Simulation summary

crystal; symmetry; case; theory; result
SnTi4GeAs2Te4; I-42m, no. 121; -; LDA; mean atomic volume 19 Å3/atom
ordered Sn3.5Si2.5C; R3m, no. 160; -; PBEsol; formation energy 0.5 eV atom⁻¹
ordered Sn0.5Si0.5O2; I-4, no. 82; +4.5% equibiaxial strain in (001); r²SCAN; lowest ω_opt(Γ) (< 0 if imaginary) 117.5 cm-1
Gd2AsN; P4/mmm, no. 123; -; PBEsol; B0 100 GPa
Zn4AuZr; P6/mmm, no. 191; -; AM05; density of states N(E) averaged over approximately EF ± 0.2 eV 0.387 states/eV per atom
NbTa2C3; P4/nmm, no. 129; -; r2SCAN+SOC; mean atomic volume 11 Å3/atom
Si5CGe4; I-4m2; at 12 GPa; r²SCAN; "lattice parameter along the a axis 3.623 angstrom; cell parameter along the c axis 25.82 angstrom; volumetric mass density 4.341 g/cm³; average distance from each atom to its closest neighbor 2.203 angstrom; shortest bond length from C to its first coordination sphere 2.027 angstrom; maximum first-shell C–neighbour separation r_max 2.027 angstrom"
Mo2Si3C5; R3m, no. 160; -; r²SCAN; lowest ω_opt(Γ) (< 0 if imaginary) 77.11 cm-1